Computed values

Within r²SCAN+SOC, Sr2Ca2La4In7Sn (Cm) (middle pair) is found to have a density of states within about 0.4 eV of the Fermi energy of 0.604 states/eV per atom.

Within HSE06 hybrid DFT, the (100) surface plane of rubidium monouranate (Rb₂UO₄) (I4/mmm) (8.7-Å-thick slab) is found to have an electron affinity of 1.21 eV.

Within BEEF-vdW, In-site Sn in Y₃Rh₃In₂ (P6₃/mcm) (1-in-8 replacement) is found to have a density of states within about 0.4 eV of the Fermi energy of 0.666 states/eV per atom.

Within DFT (PBEsol), Ti-site Pb in corundum-type titanium sesquioxide (1-in-16 replacement) is found to have a ΔE_sub of 5.64 eV.

ordered HfGa₀.₅Al₁.₅ (R3̄m) was studied in HSE06 hybrid DFT, where its density of states within about 0.4 eV of the Fermi energy equals 0.251 states/eV per atom.

Within HSE06 hybrid DFT, BaGaSnH (P3m1) is found to have a calculated lowest direct bandgap of 0.856 eV.

Within r2SCAN meta-GGA, BaPdAg₂Ga₄(101̄0) surface (R3̄m) (5.1-Å-thick slab) is found to have an average nearest-neighbour interatomic distance of 2.676 Å, a separation of the film's two opposite outermost atomic planes of 4.853 Å and a minimum atomic pair distance r_min of 2.463 Å.

Within HISS, ordered Mg₀.₅Cd₀.₅S(112̄0) surface (R3m) (6.1-Å-thick slab) is found to have a calculated lowest direct bandgap of 3.787 eV.

Si substituting for Al in Cu2Sb-type MnAlGe (P4/nmm) (1 in 8) was studied in r2SCAN meta-GGA, where its a equals 3.876 Å, its c equals 5.932 Å, its ⟨d⟩ from the doped site to its 9 NNs equals 2.631 Å and its ΔV/V (per-atom volumes) equals 0.188 %.

Within SCAN+rVV10, PbSn₅Te₆(010) surface (C2/m) (13.4-Å-thick slab) (remark: doubtful: it includes the strain energy of another functional's geometry) is found to have a specific surface energy of 0.35 J/m^2.

Within DFT (PBEsol), a neutral Ge vacancy in Nb5Ge (Cmmm) (24-atom cell) is found to have a density of states within about 0.4 eV of the Fermi energy of 0.887 states/eV per atom.

Within rev-vdW-DF2, Al₂GaP₂As(010) surface (Imm2) (3.9-Å-thick slab) (remark: doubtful: it includes the strain energy of another functional's geometry) is found to have a specific surface energy of 0.80 J/m^2.